Computed values

α-Al<sub>2</sub>O<sub>3</sub> (space group #167), carbon–calcium defect pair (C<sub>Al</sub>–Ca<sub>Al</sub>), charge -3, spin 1/2, about C1 symmetry, nucleus: O with 1 C at 1.41 Å, 2 Al at 1.85 to 1.92 Å and 1 Ca at 2.12 Å, 1.41 Å from the atom with the most spin | HSE06 | p contribution to the site's PAW-sphere spin magnetisation 0.033 electrons
baddeleyite-type HfO<sub>2</sub>, carbon–niobium defect pair (C<sub>O</sub>–Nb<sub>Hf</sub>), charge 0, spin 1/2, on the O site with 4 Hf at a mean 2.20 Å, about C1 symmetry, nucleus: O with 1 Nb at 2.03 Å and 2 Hf at 2.08 to 2.13 Å, 2.73 Å from the atom with the most spin | HSE06 (remark: this charge is never the stable one) | p contribution to the site's PAW-sphere spin magnetisation 0.013 electrons
AlN, zirconium–vacancy defect pair (Zr<sub>Al</sub>–V<sub>N</sub>), charge 0, spin 1, about Cs symmetry, nucleus: N with 4 Al at 1.88 to 1.92 Å, 3.64 Å from the atom with the most spin, mean of 2 alike | HSE06 | p contribution to the site's PAW-sphere spin magnetisation 0.026 electrons
monoclinic ZrO<sub>2</sub> (space group #14), gallium atom occupying a zirconium lattice site (Ga<sub>Zr</sub>), charge 0, spin 1/2, about C1 symmetry, nucleus: O with 1 Ga at 1.91 Å and 2 Zr at 2.03 to 2.15 Å, 2.74 Å from the atom with the most spin | HSE06 (remark: a lower, rearranged state exists) | p contribution to the site's PAW-sphere spin magnetisation 0.016 electrons